Q: What does r2SCAN + spin-orbit coupling give for electrons in Pd5GaP (P4/mmm) (remark: The undoped crystal's own electrons and holes change the coefficient by 10 μV/K or more up to 10²¹ per cm³ at 300 K, up to 10²¹ at 600 K and up to 10²¹ at 900 K, and the second set's often at heavier doping and lower temperature too. Those values hang on the overlap, and on giving electrons and holes the same relaxation time. r2SCAN can close a real gap)?
A: The thermopower at 600 K for a doping level of 1e+18 cm⁻³ is -4 μV/K, the thermopower at 600 K for a doping level of 1e+19 cm⁻³ is -4 μV/K, the thermopower at 600 K for a doping level of 1e+20 cm⁻³ is -5 μV/K and the thermopower at 600 K for a doping level of 1e+21 cm⁻³ is -8 μV/K.

Q: What does HSE06 + spin-orbit coupling give for mobile electrons in BiScO4 (No. 13)?
A: The thermopower at 600 K for a doping level of 1e+18 cm⁻³ is -490 μV/K, the thermopower at 600 K for a doping level of 1e+19 cm⁻³ is -296 μV/K, the thermopower at 600 K for a doping level of 1e+20 cm⁻³ is -136 μV/K and the thermopower at 600 K for a doping level of 1e+21 cm⁻³ is -64 μV/K.

Q: What does r2SCAN + spin-orbit coupling give for electrons in CuNbO3 (C2/m) (remark: The undoped crystal's own electrons and holes change the coefficient by 10 μV/K or more up to 10¹⁸ per cm³ at 900 K, and the second set's often at heavier doping and lower temperature too. Those values hang on the gap, and on giving electrons and holes the same relaxation time. r2SCAN usually makes a gap too narrow. HSE06 gives these bands a gap of 2.19 eV)?
A: The thermopower at 600 K for a doping level of 1e+18 cm⁻³ is -761 μV/K, the thermopower at 600 K for a doping level of 1e+19 cm⁻³ is -562 μV/K, the thermopower at 600 K for a doping level of 1e+20 cm⁻³ is -363 μV/K and the thermopower at 600 K for a doping level of 1e+21 cm⁻³ is -157 μV/K.

Q: What does HSE06 + spin-orbit coupling give for mobile electrons in AlSiP (No. 156)?
A: The thermopower at 600 K for a doping level of 1e+18 cm⁻³ is -584 μV/K, the thermopower at 600 K for a doping level of 1e+19 cm⁻³ is -387 μV/K, the thermopower at 600 K for a doping level of 1e+20 cm⁻³ is -200 μV/K and the thermopower at 600 K for a doping level of 1e+21 cm⁻³ is -76 μV/K.

Task: estimate the HSE06 + spin-orbit coupling result for mobile electrons in BiSnBS4 (No. 4).
Answer: thermopower at 600 K for a doping level of 1e+18 cm⁻³ -735 μV/K, thermopower at 600 K for a doping level of 1e+19 cm⁻³ -536 μV/K, thermopower at 600 K for a doping level of 1e+20 cm⁻³ -339 μV/K and thermopower at 600 K for a doping level of 1e+21 cm⁻³ -151 μV/K

Q: What does r2SCAN + spin-orbit coupling give for p-type carriers in Sr3WO6 (No. 14) (remark: The holes are so heavy that they may hop rather than move in bands, which the calculation assumes)?
A: The thermopower at 600 K for a doping level of 1e+18 cm⁻³ is 815 μV/K, the thermopower at 600 K for a doping level of 1e+19 cm⁻³ is 617 μV/K, the thermopower at 600 K for a doping level of 1e+20 cm⁻³ is 418 μV/K and the thermopower at 600 K for a doping level of 1e+21 cm⁻³ is 218 μV/K.

Task: estimate the HSE06 + spin-orbit coupling result for p-type carriers in MgCdSe2 (No. 26).
Answer: thermopower at 600 K for a doping level of 1e+18 cm⁻³ 647 μV/K, thermopower at 600 K for a doping level of 1e+19 cm⁻³ 449 μV/K, thermopower at 600 K for a doping level of 1e+20 cm⁻³ 256 μV/K and thermopower at 600 K for a doping level of 1e+21 cm⁻³ 97 μV/K

Q: What does HSE06 + spin-orbit coupling give for mobile electrons in K2SiO2(NH2)2 (No. 14)?
A: The thermopower at 600 K for a doping level of 1e+18 cm⁻³ is -488 μV/K, the thermopower at 600 K for a doping level of 1e+19 cm⁻³ is -292 μV/K and the thermopower at 600 K for a doping level of 1e+20 cm⁻³ is -120 μV/K.

Task: estimate the r2SCAN + spin-orbit coupling result for mobile electrons in Ga3AsSe3 (No. 8) (remark: The undoped crystal's own electrons and holes change the coefficient by 10 μV/K or more up to 10¹⁸ per cm³ at 900 K, and the second set's often at heavier doping and lower temperature too. Those values hang on the gap, and on giving electrons and holes the same relaxation time. r2SCAN usually makes a gap too narrow. HSE06 gives these bands a gap of 1.31 eV).
Answer: thermopower at 600 K for a doping level of 1e+18 cm⁻³ -344 μV/K, thermopower at 600 K for a doping level of 1e+19 cm⁻³ -172 μV/K and thermopower at 600 K for a doping level of 1e+20 cm⁻³ -104 μV/K

Task: estimate the HSE06 + spin-orbit coupling result for p-type carriers in clinometaborite (HBO2) (remark: The holes are so heavy that they may hop rather than move in bands, which the calculation assumes).
Answer: thermopower at 600 K for a doping level of 1e+18 cm⁻³ 848 μV/K, thermopower at 600 K for a doping level of 1e+19 cm⁻³ 650 μV/K, thermopower at 600 K for a doping level of 1e+20 cm⁻³ 452 μV/K and thermopower at 600 K for a doping level of 1e+21 cm⁻³ 254 μV/K

Q: What does r2SCAN + spin-orbit coupling give for electrons in Mo2Te3Se (P3m1) (remark: The undoped crystal's own electrons and holes change the coefficient by 10 μV/K or more up to 10¹⁸ per cm³ at 600 K and up to 10¹⁹ at 900 K, and the second set's often at heavier doping and lower temperature too. Those values hang on the gap, and on giving electrons and holes the same relaxation time. r2SCAN usually makes a gap too narrow. HSE06 gives these bands a gap of 0.94 eV)?
A: The thermopower at 600 K for a doping level of 1e+18 cm⁻³ is -583 μV/K, the thermopower at 600 K for a doping level of 1e+19 cm⁻³ is -464 μV/K, the thermopower at 600 K for a doping level of 1e+20 cm⁻³ is -274 μV/K and the thermopower at 600 K for a doping level of 1e+21 cm⁻³ is -111 μV/K.

Q: What does HSE06 + spin-orbit coupling give for p-type carriers in chalcopyrite CuAlS2?
A: The thermopower at 600 K for a doping level of 1e+18 cm⁻³ is 706 μV/K, the thermopower at 600 K for a doping level of 1e+19 cm⁻³ is 509 μV/K, the thermopower at 600 K for a doping level of 1e+20 cm⁻³ is 320 μV/K and the thermopower at 600 K for a doping level of 1e+21 cm⁻³ is 167 μV/K.

Q: What does HSE06 + spin-orbit coupling give for mobile electrons in Cs2Pd3Se4 (No. 69)?
A: The thermopower at 600 K for a doping level of 1e+18 cm⁻³ is -707 μV/K, the thermopower at 600 K for a doping level of 1e+19 cm⁻³ is -509 μV/K, the thermopower at 600 K for a doping level of 1e+20 cm⁻³ is -312 μV/K and the thermopower at 600 K for a doping level of 1e+21 cm⁻³ is -122 μV/K.

Task: estimate the HSE06 + spin-orbit coupling result for electrons in BaPtF (R-3m).
Answer: thermopower at 600 K for a doping level of 1e+18 cm⁻³ -452 μV/K, thermopower at 600 K for a doping level of 1e+19 cm⁻³ -263 μV/K and thermopower at 600 K for a doping level of 1e+20 cm⁻³ -101 μV/K

Task: estimate the HSE06 + spin-orbit coupling result for p-type carriers in CaGaN (No. 129).
Answer: thermopower at 600 K for a doping level of 1e+18 cm⁻³ -8 μV/K, thermopower at 600 K for a doping level of 1e+19 cm⁻³ -8 μV/K, thermopower at 600 K for a doping level of 1e+20 cm⁻³ -8 μV/K and thermopower at 600 K for a doping level of 1e+21 cm⁻³ -10 μV/K

Q: What does r2SCAN + spin-orbit coupling give for mobile electrons in chalcopyrite-type ZnGeP2?
A: The thermopower at 600 K for a doping level of 1e+18 cm⁻³ is -622 μV/K, the thermopower at 600 K for a doping level of 1e+19 cm⁻³ is -426 μV/K, the thermopower at 600 K for a doping level of 1e+20 cm⁻³ is -241 μV/K and the thermopower at 600 K for a doping level of 1e+21 cm⁻³ is -110 μV/K.

Q: What does r2SCAN + spin-orbit coupling give for electrons in YBiO3 (Pnma)?
A: The thermopower at 600 K for a doping level of 1e+18 cm⁻³ is -754 μV/K, the thermopower at 600 K for a doping level of 1e+19 cm⁻³ is -556 μV/K, the thermopower at 600 K for a doping level of 1e+20 cm⁻³ is -358 μV/K and the thermopower at 600 K for a doping level of 1e+21 cm⁻³ is -164 μV/K.

Q: What does r2SCAN + spin-orbit coupling give for mobile electrons in Sr4LaO(BO3)3 (No. 8)?
A: The thermopower at 600 K for a doping level of 1e+18 cm⁻³ is -521 μV/K, the thermopower at 600 K for a doping level of 1e+19 cm⁻³ is -325 μV/K, the thermopower at 600 K for a doping level of 1e+20 cm⁻³ is -147 μV/K and the thermopower at 600 K for a doping level of 1e+21 cm⁻³ is -40 μV/K.

Q: What does r2SCAN + spin-orbit coupling give for p-type carriers in W7MoSe16 (No. 187) (remark: The undoped crystal's own electrons and holes change the coefficient by 10 μV/K or more up to 10¹⁸ per cm³ at 900 K, and the second set's often at heavier doping and lower temperature too. Those values hang on the gap, and on giving electrons and holes the same relaxation time. r2SCAN usually makes a gap too narrow. HSE06 gives these bands a gap of 1.40 eV)?
A: The thermopower at 600 K for a doping level of 1e+18 cm⁻³ is 595 μV/K, the thermopower at 600 K for a doping level of 1e+19 cm⁻³ is 399 μV/K, the thermopower at 600 K for a doping level of 1e+20 cm⁻³ is 217 μV/K and the thermopower at 600 K for a doping level of 1e+21 cm⁻³ is 73 μV/K.

Q: What does HSE06 + spin-orbit coupling give for electrons in Sc6WO12 (R-3) (remark: The electrons are so heavy that they may hop rather than move in bands, which the calculation assumes)?
A: The thermopower at 600 K for a doping level of 1e+18 cm⁻³ is -789 μV/K, the thermopower at 600 K for a doping level of 1e+19 cm⁻³ is -590 μV/K, the thermopower at 600 K for a doping level of 1e+20 cm⁻³ is -392 μV/K and the thermopower at 600 K for a doping level of 1e+21 cm⁻³ is -189 μV/K.

Task: estimate the r2SCAN + spin-orbit coupling result for p-type carriers in 1T-ZrS2 (remark: The undoped crystal's own electrons and holes change the coefficient by 10 μV/K or more up to 10¹⁸ per cm³ at 900 K, and the second set's often at heavier doping and lower temperature too. Those values hang on the gap, and on giving electrons and holes the same relaxation time. r2SCAN usually makes a gap too narrow. HSE06 gives these bands a gap of 1.66 eV).
Answer: thermopower at 600 K for a doping level of 1e+18 cm⁻³ 647 μV/K, thermopower at 600 K for a doping level of 1e+19 cm⁻³ 449 μV/K, thermopower at 600 K for a doping level of 1e+20 cm⁻³ 252 μV/K and thermopower at 600 K for a doping level of 1e+21 cm⁻³ 91 μV/K

Task: estimate the r2SCAN + spin-orbit coupling result for mobile electrons in SrZr(BO3)2 (No. 148).
Answer: thermopower at 600 K for a doping level of 1e+18 cm⁻³ -778 μV/K, thermopower at 600 K for a doping level of 1e+19 cm⁻³ -580 μV/K, thermopower at 600 K for a doping level of 1e+20 cm⁻³ -382 μV/K and thermopower at 600 K for a doping level of 1e+21 cm⁻³ -188 μV/K

Q: What does r2SCAN + spin-orbit coupling give for mobile electrons in Ga5As2PS3 (No. 25)?
A: The thermopower at 600 K for a doping level of 1e+18 cm⁻³ is -446 μV/K, the thermopower at 600 K for a doping level of 1e+19 cm⁻³ is -259 μV/K and the thermopower at 600 K for a doping level of 1e+20 cm⁻³ is -119 μV/K.

Task: estimate the HSE06 + spin-orbit coupling result for mobile electrons in Ag(C4H4N2)(NO2) (No. 15).
Answer: thermopower at 600 K for a doping level of 1e+18 cm⁻³ -653 μV/K, thermopower at 600 K for a doping level of 1e+19 cm⁻³ -456 μV/K, thermopower at 600 K for a doping level of 1e+20 cm⁻³ -266 μV/K and thermopower at 600 K for a doping level of 1e+21 cm⁻³ -120 μV/K

Q: What does HSE06 + spin-orbit coupling give for p-type carriers in bridgmanite (MgSiO3)?
A: The thermopower at 600 K for a doping level of 1e+18 cm⁻³ is 827 μV/K, the thermopower at 600 K for a doping level of 1e+19 cm⁻³ is 629 μV/K, the thermopower at 600 K for a doping level of 1e+20 cm⁻³ is 432 μV/K and the thermopower at 600 K for a doping level of 1e+21 cm⁻³ is 241 μV/K.

Task: estimate the r2SCAN + spin-orbit coupling result for p-type carriers in Cd2OS (No. 122) (remark: The undoped crystal's own electrons and holes change the coefficient by 10 μV/K or more up to 10¹⁸ per cm³ at 600 K and up to 10¹⁹ at 900 K, and the second set's often at heavier doping and lower temperature too. Those values, of which some even have their sign reversed, hang on the gap, and on giving electrons and holes the same relaxation time. r2SCAN usually makes a gap too narrow. HSE06 gives these bands a gap of 1.33 eV).
Answer: thermopower at 600 K for a doping level of 1e+18 cm⁻³ 660 μV/K, thermopower at 600 K for a doping level of 1e+19 cm⁻³ 494 μV/K, thermopower at 600 K for a doping level of 1e+20 cm⁻³ 306 μV/K and thermopower at 600 K for a doping level of 1e+21 cm⁻³ 155 μV/K

Q: What does HSE06 + spin-orbit coupling give for p-type carriers in LiLa4AuO8 (No. 65) (remark: The holes are so heavy that they may hop rather than move in bands, which the calculation assumes)?
A: The thermopower at 600 K for a doping level of 1e+18 cm⁻³ is 810 μV/K, the thermopower at 600 K for a doping level of 1e+19 cm⁻³ is 612 μV/K, the thermopower at 600 K for a doping level of 1e+20 cm⁻³ is 414 μV/K and the thermopower at 600 K for a doping level of 1e+21 cm⁻³ is 218 μV/K.

Q: What does r2SCAN + spin-orbit coupling give for mobile electrons in Sb2S3 (No. 12)?
A: The thermopower at 600 K for a doping level of 1e+18 cm⁻³ is -527 μV/K, the thermopower at 600 K for a doping level of 1e+19 cm⁻³ is -335 μV/K, the thermopower at 600 K for a doping level of 1e+20 cm⁻³ is -166 μV/K and the thermopower at 600 K for a doping level of 1e+21 cm⁻³ is -44 μV/K.

Task: estimate the r2SCAN + spin-orbit coupling result for p-type carriers in Ba2Zn2ClF7 (No. 11).
Answer: thermopower at 600 K for a doping level of 1e+18 cm⁻³ 812 μV/K, thermopower at 600 K for a doping level of 1e+19 cm⁻³ 614 μV/K, thermopower at 600 K for a doping level of 1e+20 cm⁻³ 415 μV/K and thermopower at 600 K for a doping level of 1e+21 cm⁻³ 218 μV/K

Q: What does HSE06 + spin-orbit coupling give for electrons in Ba2Ca2P2S (I4/mmm)?
A: The thermopower at 600 K for a doping level of 1e+18 cm⁻³ is -482 μV/K, the thermopower at 600 K for a doping level of 1e+19 cm⁻³ is -288 μV/K and the thermopower at 600 K for a doping level of 1e+20 cm⁻³ is -122 μV/K.

Q: What does HSE06 + spin-orbit coupling give for p-type carriers in CsYCdSe3 (No. 63)?
A: The thermopower at 600 K for a doping level of 1e+18 cm⁻³ is 603 μV/K, the thermopower at 600 K for a doping level of 1e+19 cm⁻³ is 406 μV/K, the thermopower at 600 K for a doping level of 1e+20 cm⁻³ is 220 μV/K and the thermopower at 600 K for a doping level of 1e+21 cm⁻³ is 71 μV/K.

Task: estimate the r2SCAN + spin-orbit coupling result for electrons in Ba2ZrSnO6 (Fm-3m).
Answer: thermopower at 600 K for a doping level of 1e+18 cm⁻³ -585 μV/K, thermopower at 600 K for a doping level of 1e+19 cm⁻³ -388 μV/K, thermopower at 600 K for a doping level of 1e+20 cm⁻³ -202 μV/K and thermopower at 600 K for a doping level of 1e+21 cm⁻³ -86 μV/K